First-principles data

formula; case; functional; remark; reaction energy (final less initial state) [eV]
an O vacancy near the interface of amorphous HfO2 on amorphous InGaZn4O7; 0.2 Å into the amorphous HfO2 from interface 1, total charge 0, reaction: the O vacancy + H2 → 2 H on its cations; HISS; "one path at one site in one model; not checked against measurements"; -1.75
near-interfacial V_O in Si0.75Ge0.25(001)/SiO2/HfO2 (Si0.75Ge0.25 pseudomorphic to Si); 1.2 Å into the amorphous SiO2 from interface 1, the upper (001) face of Si0.75Ge0.25 against SiO2, total charge +1, reaction: among the atoms of Si-H-Si, a step that breaks Si-H and forms O-H; DFT-HSE06; "one path at one site in one model; the products have a lower arrangement; not checked against measurements"; 1.60
Ge dangling bond with three Ge back-bonds in the near-interface region of Ge(001) covered by HfO2; 0.7 Å into the Ge from interface 2, the lower (001) face of Ge against HfO2, total charge +1, reaction: Ge-H + H on an anion → bare Ge + H2; HISS; "one path at one site in one model; the end was held apart, and is no minimum; the H2 is bound to the site; not checked against measurements"; 2.66
near-interface Si dangling bond with three C neighbours in SiO2 on the polar 4H-SiC surfaces; 0.8 Å into the 4H-SiC from interface 1, the Si face, (0001), of 4H-SiC against SiO2, total charge 0, reaction: Si-H → bare Si + H in a nearby bond; HISS; "one path at one site in one model; the bonds that change differ from those named; an end point may not be fully relaxed; the path dips below its end; the reactants have a lower arrangement; the same calculation in HSE06 missed its lab check"; 2.24
a Si dangling bond (backed by two O and one Si) near the interface of SiO2 on Si(001) (model 2); 0.9 Å into the amorphous SiO2 from interface 1, total charge 0, reaction: Si-H → bare Si + H in a nearby bond; HISS; "one path at one site in one model; the same calculation in HSE06 missed its lab check"; 2.84
near-interface oxygen vacancy in a-Al2O3/a-InGa3Zn2O8; 5.2 Å into the amorphous Al2O3 from interface 1, total charge +2, reaction: H in the O vacancy + H on a nearby anion → the vacancy + H2; DFT-r2SCAN; "one path at one site in one model; the H2 is bound to the site; the reactants have a lower arrangement; the products have a lower arrangement; not checked against measurements"; 0.97
near-interface regular Al–O bond, a-Al2O3 on a-InGaZn4O7; 1.3 Å into the amorphous Al2O3 from interface 2, total charge 0, reaction: among the atoms of Al-O + HF, a step that breaks Ga-O, In-O, Zn-F, Zn-O, O-Al, O-H, Al-O and Al-O and forms In-O, Zn-O, O-Al, O-H, O-Al, Al-O, Al-F and Al-F; DFT-r2SCAN; "one path at one site in one model; not checked against measurements"; 0.41
a Si dangling bond (backed by three N) near the interface of Si3N4 on the polar faces of GaN; 5.1 Å into the amorphous Si3N4 from interface 2, the N face, (000-1), of GaN against Si3N4, total charge 0, reaction: Si-H → bare Si + H on a nearby anion; DFT-HSE06; "one path at one site in one model; not checked against measurements"; 1.40
an O vacancy near the interface of amorphous Al2O3 on amorphous InGaZnO4; 1.4 Å into the amorphous Al2O3 from interface 2, total charge +1, reaction: H in the O vacancy → the vacancy + H on a nearby anion; HISS; "one path at one site in one model; may include a change elsewhere in the stack; the products have a lower arrangement; not checked against measurements"; 1.32
a Si dangling bond (backed by three Si) near the interface of HfO2 on Si(001); 0.7 Å into the Si from interface 2, the lower (001) face of Si against HfO2, total charge 0, reaction: Si• + H2O → Si-OH + H; r2SCAN+rVV10; "one path at one site in one model; the released atom ends up bonded, not free; an end point may not be fully relaxed; the path dips below its end; not checked against measurements"; -0.33
Si dangling bond with three Si back-bonds in the near-interface region of Si(001) covered by HfSiO4; 0.6 Å into the Si from interface 1, the upper (001) face of Si against HfSiO4, total charge 0, reaction: Si• + H2O → Si-OH + H; RPBE; "one path at one site in one model; the released atom ends up bonded, not free; an end point may not be fully relaxed; the path dips below its start; the path dips below its end; the reactants have a lower arrangement; the products have a lower arrangement; not checked against measurements"; 0.04
near-interface oxygen vacancy in a-HfO2/a-SiO2; 1.5 Å into the amorphous SiO2 from interface 1, total charge +2, reaction: H in the O vacancy + H on a nearby anion → the vacancy + H2; DFT-HSE06; "one path at one site in one model; the reactants have a lower arrangement; not checked against measurements"; -0.15
ordinary germanium-germanium bond near the boundary between nitridated GeO2 and the Ge(001) surface; 1.1 Å into the Ge from interface 2, total charge 0, reaction: among the atoms of Ge-Ge + H2O, a step that breaks Ge-Ge and O-H and forms Ge-H and Ge-H; DFT-HSE06; "one path at one site in one model; not checked against measurements"; 1.05
near-interface Si dangling bond with one Si–Si and two Si–O back bonds in a stack of SiO2 on Si0.75Ge0.25(110) coherently strained to Si; 1.4 Å into the amorphous SiO2 from interface 1, total charge 0, reaction: Si• + H2O → Si-OH + H; HISS; "one path at one site in one model; the released atom ends up bonded, not free; an end point may not be fully relaxed; the path dips below its start; not checked against measurements"; -0.58
Si DB backed by three C atoms near the 4H-SiC(0001)/Al2O3 interface; 0.9 Å into the 4H-SiC from interface 1, the Si face, (0001), of 4H-SiC against Al2O3, total charge +1, reaction: among the atoms of Si-H + H in a bond of the channel, a step that breaks C-H, Si-H and Al-O and forms O-H; DFT-HSE06; "one path at one site in one model; an end point may not be fully relaxed; the path dips below its end; not checked against measurements"; -1.60
missing N atom near the interface of a Si2N2O film on Si(001); 0.4 Å into the amorphous Si2N2O from interface 1, total charge +1, reaction: among the atoms of the N vacancy + H2, a step that breaks Si-Si and H-H and forms Si-H, Si-H and Si-H; HISS; "one path at one site in one model; the H2 is bound to the site; not checked against measurements"; -2.02